Formula  Symmetry  Case  Functional  Remark  Electronic density of states near the Fermi level (within about 0.4 eV) [states/eV per atom]
A15 Nb3Ge  Pm-3n  -  r2SCAN  doubtful  0.993
collapsed tetragonal CaFe2As2  I4/mmm  neutral Fe monovacancy (V(Fe)), 25-atom cell  PBEsol  -  0.691